Calculated properties

We ran HSE06 hybrid DFT on interstitial H in amorphous InGaZnO4 of low density (5.24 g/cm³) (mean over sites) (remark: a learned potential made the glass; not checked against measurements; leaves out levels buried in the valence band, so may be too shallow; some of its traps are shallow in r2SCAN, and may ionise in a larger cell) and found that its filled Kohn-Sham defect level relative to the conduction band minimum (charge -1, as a hydroxyl beside two trapped electrons) is -1.17 eV. When IrIn₃ (Pnma) (r2SCAN-optimized geometry with lattice parameters c < a < b) is calculated with DFT (PBEsol), the ballistic conductance per unit area across the (111) plane is 0.359 ×10¹⁵ S/m². When the reaction O-H* + HfCpCl3 → O-Hf(C5H5)Cl2* + HCl (HfCpCl3 = trichloro(cyclopentadienyl)hafnium) on β-Si₃N₄(0001) with mixed OH/NH termination (6.0 and 6.0 groups per nm², respectively) (surface cell area 1.50 nm², p = 10 Pa) is calculated with transition-state theory on ωB97M-V//r2SCAN+rVV10 (remark: r2SCAN+rVV10 missed its lab check on sticking probabilities; the slab has a lower form), the lg(k_rev/s⁻¹), T = 250 °C is 11.5 and the base-10 logarithm of the reactive sticking coefficient, 250 °C is -4.1. When a Mo atom (in C5MoO5; bonded to 5 C, and to 2 Si and Co of the surface) of reacted Mo(CO)6 (split into C5MoO5 (on Co and Si) and CO (on Co)) on Si-terminated bare CoSi₂(111) surface (outermost trilayer Si-Co-Si) (areal coverage of 0.91 per square nanometer) is calculated with r2SCAN on r2SCAN+rVV10 geometries (remark: other products may be lower), the ground-state Bader charge of Mo is 1.29 e, the net Bader charge of the core-ionized molybdenum atom, core-hole charge included is 0.97 e and the screening electrons gained by the adsorbate with the core hole (Bader count, which overstates charge transfer) is 0.80. When the reaction NH3(g) + CH3* → NH2* + CH4(g) (exchange with a surface group; the molecule's H atom bonds to the surface group's C atom, and the rest of the molecule stays on the surface) at a surface Ga atom on otherwise H-terminated GaN(0001) with one Sc atom substituted at the nearest equivalent top-layer site not bonded to the reaction site (0.75 ML H coverage, H on an adjacent Ga, 1.05 nm² surface cell) is calculated with RPBE//r2SCAN+rVV10 (remark: not checked against measurements; the surface rearranged as it relaxed), the adsorption energy before reaction (negative if bound) is -0.30 eV, the E_rxn (separated products vs. separated reactants) is 0.31 eV and the energy change from separated reactants to products still adsorbed on the surface is 0.98 eV. When inward diffusion of C at the Ir(111) surface (1.7 C atoms/nm², from its most stable site up to 2.15 Å deep to that 2.15 to 4.3 Å deep) is calculated with BEEF-vdW + harmonic transition-state theory on rescaled rev-vdW-DF2 geometries and vibrations, the log₁₀ rate constant (s⁻¹) at 200 °C is -17.4, the log₁₀ rate constant (s⁻¹) at 300 °C is -12.2 and the log₁₀ rate constant (s⁻¹) at 400 °C is -8.5. We ran optB88-vdW//rev-vdW-DF2 on the reaction Ru(CH3NC(CH2)NCH3)(Me-amd)* → Ru(Me-amd)* + CH3NC(CH2)NCH3* on Ru(10-11) (Me-amd: N,N'-dimethylacetamidinate) (remark: this method puts whole depositions too far uphill) and found that its reaction energy relative to isolated adsorbed species, without coadsorbate interactions is 0.34 eV. When Nb at the Σ17 (530)/[001] STGB of body-centered cubic Mo (one solute per 0.87 nm² of boundary area) is calculated with r2SCAN meta-GGA (remark: only its sign was checked against measurements), the ΔW_sep per solute atom (Rice-Wang), as-cleaved solute site, negative for embrittlement is 0.07 eV and the change in work of separation per unit area (solute left in its as-cleaved position) is 0.01 J m⁻². When CH₂CHCHCHCCH on the Al-terminated (001) surface of θ-phase CuAl₂ is calculated with RPBE//rev-vdW-DF2 (remark: the same calculation in rev-vdW-DF2 missed its lab check), the adsorption energy (negative values indicate binding) is -1.89 eV and the formation energy (reference species: CH₄(g), H₂(g)) is 7.82 eV. We ran HSE06 hybrid DFT on Li₂RhAl (F4̄3m) (r2SCAN-relaxed structure) and found that its Fermi velocity averaged over the Fermi surface is 10.0 ×10⁵ m/s. We ran rev-vdW-DF2 on adsorbed cyclo[C(CH₂CH₃)CH₂CH₂CHCH] on the Al-terminated RuAl(100) surface and found that its net Bader charge of the adsorbate is -0.86 e, its change in work function due to adsorption of one adsorbate per 1.07 nm² is -0.16 eV and its highest harmonic vibrational frequency of the adsorbate is 3069 cm^-1. When the reaction [C6H4N3]* + HfCl4 → Cl* + [C6H4N3]HfCl3 at a full inhibitor layer of benzotriazole (bound by benzotriazole + OH* → C6H4N3* + H2O; 2.1 per nm²), less one molecule per cell, on a-SiO₂ with an OH site density of 4.1 sites/nm² (surface cell area 1.45 nm², p = 10 Pa) is calculated with transition-state theory on ωB97M-V//r2SCAN+rVV10 (remark: not checked against measurements; an unconfirmed saddle; one patch of a glass that a learned potential made; the reference layer relaxed to a lower form; the slab has a lower form; with estimated vibrations), the log10(k/s⁻¹) from the adsorbed state at 250 °C is -2.5.